monoclinic HfO₂(-111) hydroxylated to 2.3 bridged and 2.3 terminal OH groups/nm², surface Hf atom (bonded to 6 O, and to Cl of the adsorbate; 1.6 Å below the adsorbate-free surface's top heavy atom; one of 2 alike) beside intact adsorbed AlCl3, adsorbate coverage of 0.76 per nm²
functional: PBEsol ΔSCF on r2SCAN+rVV10 geometries
remark: its lab check passed, but had no case like this; less sure for a transition metal in a compound
Hf 4f7/2 binding energy shift relative to the substrate peak: 0.20 eV